{"formula": "transition state in the aqueous oxidation of the Ge-Ge bond of GeH(GeH3)(SiH3)-GeH3 (a cluster model of SiGe) by H2O2", "case": "3 further explicit waters, etchant at 1 mol/L, one-step oxidation; at this point: 2 Ge-O bonds form, Ge-Ge breaks and O-O breaks", "xc": "B3LYP-D4/C-PCM", "Ge(central)–Ge(leaving) bond length [Å]": 2.546, "imag. freq. (abs. value) [1/cm]": 507, "length of the forming Ge–O bond [Å]": 2.416, "angle θ between the incipient bond and the bond to the leaving group (LG) [deg]": 55}